Simulation summary

| formula | symmetry | system | functional | remark | result |
|---|---|---|---|---|---|
| hexagonal La2O3 | P-3m1 | Zr on La's site next to a vacancy of O, charge 0, spin 1/2, on the O site with 4 La at a mean 2.39 Å, about Cs symmetry | r²SCAN on HSE06 geometries | this charge is never the stable one | net spin on all the La atoms 0.55 electrons; net spin on all the O atoms 0.36 electrons; net spin on all the Zr atoms 0.08 electrons |
| monoclinic zirconium dioxide | P21/c | N–La complex (N_{O}–La_{Zr}), charge -1, spin 1/2, on the O site with 4 Zr at a mean 2.21 Å, about C1 symmetry | HSE06 | this charge is never the stable one | net spin on all the La atoms 0.05 electrons; net spin on all the N atoms 0.82 electrons; net spin on all the O atoms 0.14 electrons; net spin on all the Zr atoms -0.01 electrons |